crystal; functional; shortest bond from adsorbate Sc to surface Al [Å]; shortest bond from adsorbate Sc to surface Sc [Å]; shortest bond from adsorbate Br to surface Sc [Å]; shortest bond from adsorbate H to surface Al [Å]; shortest bond from adsorbate H to surface Sc [Å]; longest Sc-Br bond length within the adsorbate [Å]
ScHBr₂ on Al/Sc-terminated Al₃Sc(111); rev-vdW-DF2; 2.73; 3.65; 2.79; 1.89; 2.15; 2.61